monoclinic K2Pb2Te2Se (C2/m) by r2SCAN shifted to the HSE06 gap + spin-orbit coupling → direct optical absorption onset E_onset at 10 μm⁻¹ 1.61 eV
CsPuGeS3 (P21/m) by r2SCAN+rVV10 shifted to the HSE06 gap → direct optical absorption onset E_onset at 10 μm⁻¹ 2.53 eV
hexagonal SrGaSbO (P6_3mc) by r2SCAN shifted to the HSE06 gap → direct optical absorption onset E_onset at 10 μm⁻¹ 2.76 eV
KCoTiS3 (P21/m) by r2SCAN shifted to the HSE06 gap → direct optical absorption onset E_onset at 10 μm⁻¹ 1.59 eV
orthorhombic SrNbO2N (Ima2) by r2SCAN shifted to the HSE06 gap → direct optical absorption onset E_onset at 10 μm⁻¹ 2.65 eV
RbHg(OCN)3 (Pnma) by r2SCAN shifted to the HSE06 gap → direct optical absorption onset E_onset at 10 μm⁻¹ 5.25 eV
monoclinic SbAsSe3 (P2_1/m) by r2SCAN+rVV10 shifted to the HSE06 gap → direct optical absorption onset E_onset at 10 μm⁻¹ 1.27 eV
monoclinic C5H5CuIN3O (C2/c) by r2SCAN+rVV10 shifted to the HSE06 gap → direct optical absorption onset E_onset at 10 μm⁻¹ 2.92 eV
tetragonal La2Ce2O5Se2 (I4/mmm) by r2SCAN shifted to the HSE06 gap → direct optical absorption onset E_onset at 10 μm⁻¹ 2.31 eV, absorption coefficient at 589 nm from direct transitions 9.6 per μm
triclinic LiCrV(PO4)2F2 (P1) by r2SCAN+U shifted to the HSE06 gap → direct optical absorption onset E_onset at 10 μm⁻¹ 3.03 eV
tetragonal GdTbZn2As2O2 (P4mm) by r2SCAN shifted to the HSE06 gap (remark: 4f levels left out) → direct optical absorption onset E_onset at 10 μm⁻¹ 3.03 eV
Ce3CI5 (P-1) by r2SCAN+U shifted to the HSE06 gap → direct optical absorption onset E_onset at 10 μm⁻¹ 1.64 eV
orthorhombic Na3CaEu2BiSb2 (Amm2) by r2SCAN+rVV10 shifted to the HSE06 gap → direct optical absorption onset E_onset at 10 μm⁻¹ 1.98 eV
monoclinic C16H12I2N4 (P2_1/c) by r2SCAN+rVV10 shifted to the HSE06 gap → direct optical absorption onset E_onset at 10 μm⁻¹ 3.60 eV
monoclinic C34H22S4 (C2/m) by r2SCAN+rVV10 shifted to the HSE06 gap → direct optical absorption onset E_onset at 10 μm⁻¹ 1.77 eV
triclinic C5H11Cl2NO2PtS (P1) by r2SCAN+rVV10 shifted to the HSE06 gap → direct optical absorption onset E_onset at 10 μm⁻¹ 5.62 eV
monoclinic AgZnNi2F8 (C2/m) by r2SCAN+U shifted to the HSE06 gap → direct optical absorption onset E_onset at 10 μm⁻¹ 3.17 eV
Sr3GeSe4 (Pmm2) by r2SCAN+rVV10 shifted to the HSE06 gap → direct optical absorption onset E_onset at 10 μm⁻¹ 2.90 eV
hexagonal WTe2 (P-6m2) by r2SCAN+rVV10 shifted to the HSE06 gap → direct optical absorption onset E_onset at 10 μm⁻¹ 1.96 eV
Ba2TaAs3 (Cmce) by r2SCAN+rVV10 shifted to the HSE06 gap → direct optical absorption onset E_onset at 10 μm⁻¹ 1.44 eV
EuLu2O4 (Pnma) by r2SCAN shifted to the HSE06 gap → direct optical absorption onset E_onset at 10 μm⁻¹ 2.41 eV, absorption coefficient at 589 nm from direct transitions 5.1 per μm
monoclinic C8H12Cl3N5Os (C2/c) by r2SCAN+rVV10 shifted to the HSE06 gap → direct optical absorption onset E_onset at 10 μm⁻¹ 4.16 eV
orthorhombic FrCuO (Cmcm) by r2SCAN+rVV10 shifted to the HSE06 gap → direct optical absorption onset E_onset at 10 μm⁻¹ 3.53 eV, absorption coefficient at 589 nm from direct transitions 3.8 per μm, photovoltaic efficiency limit of a 0.5 μm film from direct optical transitions 23.3 %
monoclinic CsHgF6 (C2/m) by r2SCAN shifted to the HSE06 gap → direct optical absorption onset E_onset at 10 μm⁻¹ 3.27 eV